Hf2Zr4CB5 (P3m1), -3% uniaxial strain along [0001] | rSCAN | electronic density of states near the Fermi level (within about 0.4 eV) 0.473 states/eV per atom